the conversion of adsorbed CH₃C(O)CHCCHCH and adsorbed oxygen into adsorbed CH₃C(O)CHCCHC and adsorbed OH on Ir(111) was studied in r2SCAN+rVV10//rev-vdW-DF2 (remark: the same calculation in rev-vdW-DF2 missed its lab check), where its activation barrier from reactants adsorbed at infinite separation equals 1.37 eV.
Within r2SCAN+rVV10//rev-vdW-DF2, MoF₆_ads + AlH₂_ads → MoF₅_ads + AlH₂F_ads over Mo(110) (remark: the same calculation in rev-vdW-DF2 missed its lab check; an adsorbed state has a lower form, perhaps behind a barrier; a lower path, on which other bonds change too, may exist; only an estimate, as no saddle converged) is found to have an activation barrier from reactants adsorbed at infinite separation of 0.16 eV.